Relaxed structures from a DFT study of As on Ga's site next to Be on Ga's site in GaAs (F-43m)

They can include metastable forms, forms that only their symmetry keeps from distorting, and reference structures, such as a clean host or a free molecule. Many lattices were held, and may come from another functional. Learned potentials proposed many of the starting structures, and made any amorphous part.

A supercell with the defect (109 As, 1 Be and 106 Ga atoms, charge -1), relaxed in r2SCAN:
216
Lattice="0 0 -17.0037 17.0042 0 0 0 -17.0043 0" pbc="T T T"
Ga 2.867 -14.127 -17
As 7.086 -15.586 -15.589
As 12.746 -15.591 -15.598
As 9.919 -12.753 -15.589
As 15.586 -12.765 -15.597
As 4.278 -12.724 -15.582
As 1.416 -9.918 -15.588
As 7.093 -9.908 -15.585
As 12.752 -9.92 -15.589
As 4.248 -7.082 -15.589
As 9.914 -7.087 -15.586
As 15.584 -7.083 -15.59
As 12.737 -4.255 -15.6
As 1.408 -4.243 -15.596
As 7.083 -4.247 -15.589
As 4.238 -1.408 -15.594
As 9.93 -1.413 -15.602
As 1.496 -15.46 -15.508
As 15.463 -1.493 -15.548
Ga 2.845 -16.98 -14.159
Ga 14.138 -16.996 -14.157
Ga 5.674 -14.167 -14.168
Ga 11.338 -14.175 -14.176
Ga 2.837 -11.33 -14.167
Ga 8.506 -11.335 -14.17
Ga 14.171 -11.344 -14.179
Ga 5.668 -8.497 -14.17
Ga 11.337 -8.502 -14.171
Ga 17 -8.501 -14.171
Ga 2.827 -5.66 -14.177
Ga 8.5 -5.665 -14.171
Ga 14.165 -5.659 -14.18
Ga 5.66 -2.827 -14.177
Ga 11.333 -2.833 -14.177
Ga 16.986 -2.833 -14.174
Ga 8.511 -0.001 -14.18
Ga 0.004 -14.127 -14.137
As 9.919 -15.588 -12.753
As 15.588 -15.586 -12.757
As 12.753 -12.755 -12.755
As 4.253 -9.914 -12.751
As 9.922 -9.919 -12.751
As 15.585 -9.921 -12.754
As 1.415 -7.082 -12.755
As 7.084 -7.082 -12.753
As 12.754 -7.083 -12.755
As 4.247 -4.247 -12.757
As 9.918 -4.25 -12.754
As 1.41 -1.408 -12.766
As 7.086 -1.415 -12.758
As 4.267 -15.584 -12.737
As 7.09 -12.752 -12.75
As 1.422 -12.724 -12.726
As 15.585 -4.255 -12.749
As 12.738 -1.418 -12.742
Ga 5.682 -17.002 -11.322
Ga 2.836 -14.167 -11.33
Ga 8.507 -14.171 -11.332
Ga 14.17 -14.173 -11.335
Ga 0 -11.321 -11.316
Ga 5.67 -11.335 -11.334
Ga 11.339 -11.339 -11.333
Ga 2.834 -8.497 -11.336
Ga 8.503 -8.501 -11.336
Ga 14.169 -8.504 -11.335
Ga 5.666 -5.664 -11.338
Ga 11.337 -5.666 -11.336
Ga 17 -5.672 -11.331
Ga 2.826 -2.827 -11.344
Ga 8.501 -2.832 -11.338
Ga 14.167 -2.832 -11.334
Ga 11.329 -0.002 -11.324
Ga 17 0.002 -11.336
As 1.415 -15.586 -9.918
As 7.097 -15.587 -9.907
As 12.753 -15.587 -9.916
As 4.254 -12.752 -9.914
As 9.924 -12.755 -9.915
As 15.585 -12.754 -9.916
As 1.419 -9.908 -9.911
As 7.087 -9.918 -9.917
As 12.756 -9.924 -9.914
As 4.251 -7.082 -9.92
As 9.92 -7.085 -9.918
As 15.584 -7.086 -9.913
As 12.752 -4.251 -9.917
As 1.415 -4.247 -9.921
As 7.084 -4.249 -9.92
As 4.246 -1.415 -9.918
As 9.915 -1.418 -9.915
As 15.585 -1.416 -9.918
Ga 5.672 -14.171 -8.497
Ga 11.341 -14.172 -8.489
Ga 16.997 -14.177 -8.494
Ga 14.167 -11.351 -8.487
Ga 2.834 -11.335 -8.498
Ga 8.505 -11.338 -8.499
Ga 5.668 -8.501 -8.501
Ga 11.338 -8.504 -8.499
Ga 17.002 -8.504 -8.495
Ga 2.833 -5.665 -8.504
Ga 8.503 -5.666 -8.501
Ga 14.17 -5.661 -8.493
Ga 5.666 -2.832 -8.503
Ga 11.34 -2.829 -8.496
Ga 17.001 -2.835 -8.496
Ga 2.824 -0.001 -8.493
Ga 8.518 0.001 -8.486
Ga 14.169 -0.001 -8.491
As 4.251 -15.588 -7.085
As 9.937 -15.594 -7.067
As 15.585 -15.589 -7.075
As 1.415 -12.753 -7.085
As 7.089 -12.755 -7.08
As 12.762 -12.774 -7.063
As 4.253 -9.919 -7.082
As 9.923 -9.923 -7.082
As 15.586 -9.924 -7.082
As 1.417 -7.087 -7.09
As 7.086 -7.085 -7.084
As 12.753 -7.086 -7.083
As 9.92 -4.251 -7.084
As 4.25 -4.25 -7.086
As 15.58 -4.241 -7.076
As 1.402 -1.413 -7.074
As 7.089 -1.418 -7.089
As 12.751 -1.416 -7.078
Ga 2.828 -14.175 -5.666
Ga 8.515 -14.172 -5.663
Ga 5.671 -11.339 -5.665
Ga 11.34 -11.349 -5.664
Ga 16.998 -11.346 -5.661
Ga 2.833 -8.502 -5.667
Ga 8.505 -8.504 -5.666
Ga 14.169 -8.508 -5.665
Ga -0.001 -5.675 -5.681
Ga 5.668 -5.666 -5.667
Ga 11.341 -5.663 -5.663
Ga 2.827 -2.833 -5.671
Ga 8.508 -2.829 -5.664
Ga 5.68 -0.002 -5.675
Ga 11.378 -16.982 -5.626
Ga 14.147 -14.22 -5.619
Ga 14.189 -2.798 -5.636
Ga 16.959 -0.03 -5.632
As 1.406 -15.591 -4.258
As 7.088 -15.587 -4.251
As 4.249 -12.755 -4.251
As 1.415 -9.92 -4.252
As 4.249 -7.083 -4.25
As 9.921 -7.086 -4.251
As 15.584 -7.086 -4.254
As 1.404 -4.255 -4.267
As 7.087 -4.251 -4.252
As 12.751 -4.242 -4.253
As 4.262 -1.418 -4.266
As 9.926 -1.416 -4.253
As 12.848 -15.689 -4.156
As 9.941 -12.773 -4.242
As 15.59 -12.768 -4.246
As 7.09 -9.924 -4.249
As 12.755 -9.927 -4.249
As 15.488 -1.333 -4.175
Ga 2.847 -16.996 -2.866
Ga 11.386 -14.22 -2.857
Ga 16.941 -2.831 -2.909
Ga 5.669 -14.173 -2.835
Ga 16.978 -14.214 -2.811
Ga 8.517 -11.351 -2.837
Ga 14.173 -11.353 -2.831
Ga 2.825 -11.344 -2.833
Ga 5.669 -8.504 -2.836
Ga 11.34 -8.508 -2.836
Ga 17 -8.503 -2.836
Ga 2.824 -5.659 -2.839
Ga 8.511 -5.661 -2.834
Ga 14.164 -5.664 -2.84
Ga 5.67 -2.832 -2.837
Ga 11.368 -2.798 -2.815
Ga 8.513 -0.001 -2.836
Be 14.155 -0.033 -2.85
As 15.443 -15.656 -1.562
As 1.456 -1.493 -1.541
As 12.829 -1.333 -1.516
As 4.247 -15.586 -1.417
As 9.929 -15.589 -1.42
As 1.407 -12.765 -1.419
As 7.088 -12.754 -1.419
As 12.758 -12.768 -1.415
As 4.25 -9.921 -1.419
As 9.922 -9.924 -1.418
As 15.586 -9.922 -1.418
As 1.413 -7.083 -1.42
As 7.091 -7.086 -1.421
As 12.75 -7.086 -1.42
As 4.255 -4.255 -1.42
As 9.929 -4.241 -1.424
As 15.579 -4.245 -1.425
As 7.086 -1.416 -1.419
Ga 14.095 -2.831 -0.063
Ga 8.51 -14.177 -0.008
Ga 14.194 -14.214 -0.027
Ga 0 -11.341 0
Ga 5.688 -11.321 0
Ga 11.343 -11.346 -0.006
Ga 2.832 -8.501 -0.004
Ga 8.509 -8.504 -0.002
Ga 14.168 -8.503 -0.005
Ga 5.673 -5.672 -0.005
Ga 11.323 -5.675 -0.001
Ga 16.993 -5.662 -0.011
Ga 2.83 -2.834 -0.018
Ga 8.508 -2.835 -0.004
Ga 5.668 0.002 -0.004
Ga 11.373 -0.03 -0.045
As 16.989 -0.001 -0.015

A supercell with the defect (108 As, 1 Be and 107 Ga atoms, charge -1), relaxed in r2SCAN:
216
Lattice="0 0 -17.0037 17.0042 0 0 0 -17.0043 0" pbc="T T T"
Ga 2.793 -14.212 -16.977
Ga 14.213 -2.792 -16.977
Be 0.005 -0.003 -17
As 1.327 -15.674 -15.676
As 15.677 -1.324 -15.679
As 7.082 -15.588 -15.588
As 12.764 -15.588 -15.588
As 4.238 -12.766 -15.592
As 9.92 -12.755 -15.587
As 15.588 -12.763 -15.588
As 1.416 -9.921 -15.588
As 7.082 -9.922 -15.589
As 12.754 -9.92 -15.588
As 4.248 -7.083 -15.588
As 9.921 -7.082 -15.589
As 15.587 -7.082 -15.588
As 1.415 -4.239 -15.589
As 7.083 -4.249 -15.588
As 12.766 -4.238 -15.592
As 4.239 -1.415 -15.589
As 9.921 -1.416 -15.588
Ga 2.793 -16.976 -14.211
Ga 0.026 -14.211 -14.21
Ga 5.661 -14.171 -14.171
Ga 11.344 -14.176 -14.176
Ga 2.833 -11.343 -14.171
Ga 8.502 -11.338 -14.172
Ga 14.176 -11.344 -14.176
Ga -0.001 -8.502 -14.174
Ga 5.665 -8.502 -14.173
Ga 11.338 -8.502 -14.172
Ga 2.827 -5.66 -14.177
Ga 8.502 -5.666 -14.172
Ga 14.171 -5.66 -14.171
Ga 5.66 -2.827 -14.177
Ga 11.344 -2.833 -14.171
Ga 16.977 -2.792 -14.212
Ga 8.502 0 -14.173
Ga 14.212 -0.026 -14.211
As 4.238 -15.592 -12.766
As 9.92 -15.587 -12.755
As 15.588 -15.588 -12.764
As 1.412 -12.765 -12.766
As 7.084 -12.754 -12.755
As 12.754 -12.754 -12.755
As 4.249 -9.92 -12.755
As 9.919 -9.919 -12.754
As 15.587 -9.92 -12.755
As 1.416 -7.083 -12.756
As 7.084 -7.084 -12.755
As 12.754 -7.084 -12.755
As 4.249 -4.249 -12.755
As 9.92 -4.249 -12.755
As 15.592 -4.238 -12.766
As 1.415 -1.415 -12.765
As 7.083 -1.416 -12.755
As 12.766 -1.412 -12.766
Ga 5.659 -17.002 -11.345
Ga 2.833 -14.171 -11.343
Ga 8.502 -14.172 -11.338
Ga 14.176 -14.177 -11.344
Ga 0.001 -11.345 -11.345
Ga 5.666 -11.337 -11.337
Ga 11.338 -11.338 -11.339
Ga 2.832 -8.502 -11.339
Ga 8.502 -8.502 -11.338
Ga 14.172 -8.502 -11.338
Ga 5.665 -5.665 -11.339
Ga 11.337 -5.667 -11.337
Ga 17.002 -5.659 -11.345
Ga 2.827 -2.827 -11.344
Ga 8.502 -2.832 -11.338
Ga 14.171 -2.833 -11.343
Ga 0 0 -11.347
Ga 11.345 -0.002 -11.345
As 1.416 -15.588 -9.922
As 7.082 -15.589 -9.922
As 12.755 -15.587 -9.921
As 4.249 -12.754 -9.92
As 9.919 -12.754 -9.92
As 15.587 -12.755 -9.921
As 1.415 -9.921 -9.922
As 7.084 -9.919 -9.92
As 12.754 -9.919 -9.92
As 4.25 -7.084 -9.92
As 9.919 -7.085 -9.92
As 15.588 -7.082 -9.922
As 1.416 -4.249 -9.921
As 7.084 -4.25 -9.92
As 12.754 -4.25 -9.92
As 4.249 -1.416 -9.921
As 9.921 -1.415 -9.922
As 15.588 -1.416 -9.921
Ga 0 -14.174 -8.502
Ga 5.666 -14.172 -8.502
Ga 11.338 -14.172 -8.502
Ga 2.832 -11.338 -8.502
Ga 8.502 -11.337 -8.502
Ga 14.172 -11.338 -8.502
Ga 0 -8.502 -8.502
Ga 5.666 -8.502 -8.502
Ga 11.337 -8.502 -8.502
Ga 2.832 -5.666 -8.503
Ga 8.502 -5.667 -8.502
Ga 14.172 -5.666 -8.502
Ga 0 -2.831 -8.502
Ga 5.666 -2.832 -8.502
Ga 11.338 -2.832 -8.502
Ga 2.831 0 -8.502
Ga 8.502 0 -8.502
Ga 14.173 0 -8.502
As 4.249 -15.587 -7.084
As 9.922 -15.589 -7.082
As 15.588 -15.588 -7.083
As 1.416 -12.755 -7.084
As 7.084 -12.754 -7.085
As 12.754 -12.755 -7.084
As 4.25 -9.92 -7.085
As 9.919 -9.919 -7.085
As 15.588 -9.922 -7.083
As 1.415 -7.082 -7.083
As 7.084 -7.085 -7.085
As 12.754 -7.085 -7.085
As 4.249 -4.25 -7.085
As 9.919 -4.25 -7.085
As 15.587 -4.249 -7.084
As 1.416 -1.416 -7.083
As 7.082 -1.415 -7.083
As 12.755 -1.417 -7.084
Ga 11.345 -17.002 -5.659
Ga 2.827 -14.177 -5.66
Ga 8.502 -14.173 -5.666
Ga 14.171 -14.171 -5.66
Ga 5.665 -11.339 -5.666
Ga 11.337 -11.338 -5.667
Ga 17.002 -11.346 -5.659
Ga 2.832 -8.503 -5.666
Ga 8.502 -8.502 -5.667
Ga 14.172 -8.502 -5.666
Ga 0.002 -5.659 -5.659
Ga 5.667 -5.667 -5.667
Ga 11.339 -5.666 -5.666
Ga 2.833 -2.833 -5.661
Ga 8.502 -2.832 -5.666
Ga 14.177 -2.827 -5.66
Ga 0 0 -5.656
Ga 5.659 -0.002 -5.659
As 7.084 -9.92 -4.251
As 12.754 -9.92 -4.25
As 4.249 -7.084 -4.25
As 9.919 -7.085 -4.251
As 7.084 -4.25 -4.25
As 12.754 -4.249 -4.25
As 1.415 -15.588 -4.24
As 7.083 -15.588 -4.249
As 12.766 -15.592 -4.238
As 4.249 -12.755 -4.25
As 9.92 -12.755 -4.25
As 15.592 -12.766 -4.238
As 1.416 -9.921 -4.25
As 15.587 -7.083 -4.25
As 1.412 -4.238 -4.239
As 4.238 -1.412 -4.239
As 9.921 -1.416 -4.249
As 15.588 -1.415 -4.24
Ga 14.213 -16.977 -2.791
Ga 5.66 -14.177 -2.827
Ga 11.344 -14.171 -2.833
Ga 16.977 -14.213 -2.791
Ga 2.827 -11.344 -2.828
Ga 8.502 -11.339 -2.832
Ga 14.171 -11.344 -2.833
Ga 0 -8.502 -2.831
Ga 5.666 -8.503 -2.833
Ga 11.338 -8.502 -2.832
Ga 2.833 -5.661 -2.834
Ga 8.502 -5.666 -2.832
Ga 14.176 -5.66 -2.828
Ga 0.027 -2.793 -2.793
Ga 5.661 -2.833 -2.833
Ga 11.344 -2.827 -2.827
Ga 2.793 -0.026 -2.792
Ga 8.502 0 -2.831
As 4.24 -15.588 -1.416
As 9.921 -15.588 -1.416
As 1.415 -12.764 -1.416
As 7.083 -12.755 -1.417
As 12.766 -12.766 -1.412
As 4.249 -9.921 -1.417
As 9.921 -9.922 -1.416
As 15.587 -9.921 -1.417
As 1.416 -7.082 -1.417
As 7.082 -7.083 -1.417
As 12.755 -7.083 -1.417
As 4.238 -4.238 -1.413
As 9.921 -4.249 -1.417
As 15.588 -4.24 -1.416
As 7.082 -1.416 -1.417
As 12.764 -1.415 -1.416
As 15.681 -15.681 -1.323
As 1.326 -1.326 -1.329
Ga 8.502 -14.174 0
Ga 14.212 -14.212 -0.027
Ga -0.001 -11.348 0
Ga 5.658 -11.346 0.002
Ga 11.345 -11.345 -0.002
Ga 2.83 -8.502 -0.001
Ga 8.502 -8.502 -0.001
Ga 14.173 -8.502 -0.001
Ga 0 -5.656 0
Ga 5.659 -5.66 -0.003
Ga 11.346 -5.659 0.002
Ga 2.793 -2.793 -0.029
Ga 8.502 -2.831 0
Ga 5.657 0 0
Ga 11.348 0 0
